Calculated properties

When the zinc–iron complex (Zn<sub>Ga</sub>–Fe<sub>Ga</sub>) in β-Ga<sub>2</sub>O<sub>3</sub> (space group C2/m) (charge +1, spin 3/2, on the Ga site with 4 O at a mean 1.84 Å and the Ga site with 6 O at a mean 2.00 Å, about C1 symmetry, nucleus: Ga with 6 O at 1.91 to 2.11 Å, 3.09 Å from the atom with the most spin) is calculated with DD-PBE0 on HSE06 geometries (remark: the ground state is unsure; the isotropic part lacks core polarization), the isotropic hyperfine parameter a(⁶⁹Ga) is 8.83 MHz and the dipolar hyperfine coupling T(⁶⁹Ga) (A∥ = A<sub>iso</sub> + 2T) is 1.08 MHz.
We ran PBEsol on HSE06 geometries on the silicon–manganese complex (Si<sub>Ga</sub>–Mn<sub>Ga</sub>) in wurtzite GaN (charge 0, spin 5/2, about Cs symmetry, nucleus: Ga with 4 N at 1.91 to 1.96 Å, 3.18 Å from the atom with the most spin) (remark: the isotropic part lacks core polarization) and found that its isotropic hyperfine parameter a(⁶⁹Ga) is 11.1 MHz and its dipolar hyperfine coupling T(⁶⁹Ga) (A∥ = A<sub>iso</sub> + 2T) is 0.70 MHz.
We ran PBEsol on HSE06 geometries on tantalum in an interstitial position (Ta<sub>i</sub>) in zincblende GaAs (charge +2, spin 3/2, about Td symmetry, nucleus: Ga with 4 As at 2.44 to 2.48 Å, 4.72 Å from the atom with the most spin, mean of 12 alike) (remark: the isotropic part lacks core polarization) and found that its isotropic hyperfine parameter a(⁶⁹Ga) is 11.6 MHz and its dipolar hyperfine coupling T(⁶⁹Ga) (A∥ = A<sub>iso</sub> + 2T) is 0.56 MHz.
When titanium on the gallium site (Ti<sub>Ga</sub>) in zincblende GaP (space group F-43m) (charge -1, spin 1, about Td symmetry, nucleus: Ga with 4 P at 2.35 to 2.36 Å, 7.72 Å from the atom with the most spin, mean of 12 alike) is calculated with PBEsol on HSE06 geometries (remark: the isotropic part lacks core polarization), the isotropic hyperfine parameter a(⁶⁹Ga) is 3.57 MHz and the dipolar hyperfine coupling T(⁶⁹Ga) (A∥ = A<sub>iso</sub> + 2T) is 0.10 MHz.